Simulation summary

## beta-FeB (Pnma), (001) surface, 4.0 Å film
PET-OMat-S (machine-learned potential) results
surface energy: 2.80 J/m²

## YAuO2 (P63/mmc), (10-10) surface, 6.1 Å film
MACE-MPA-0+D3(BJ) (machine-learned potential) results
surface energy: 1.01 J/m²

## Hg2CdSTe2 (Imm2, no. 44), (100) facet, film thickness 8.9 Å
SCAN+rVV10 results
remark: doubtful: it includes the strain energy of another functional's geometry
surface energy: 0.28 J/m²

## HfY2O5 (Cmcm, no. 63), (001) facet, film thickness 16.1 Å
DFT (r2SCAN) results
surface energy: 1.45 J/m²

## GaSc4GeC2 (P-6m2, no. 187), (11-20) facet, film thickness 4.9 Å
hybrid DFT (HSE06) results
remark: doubtful: it includes the strain energy of another functional's geometry
surface energy: 1.58 J/m²

## Bi2NiO6 (P42/mnm, no. 136), (001) facet, film thickness 4.9 Å
SOGGA results
remark: doubtful: it includes the strain energy of another functional's geometry
surface energy: 1.30 J/m²

## CuNiMg2 (Fm-3m, no. 225), (110) facet, film thickness 6.5 Å
DFT-PBEsol results
surface energy: 1.24 J/m²

## Co4Ir (I4/m, no. 87), (110) facet, film thickness 7.9 Å
DFT-PBEsol results
surface energy: 3.02 J/m²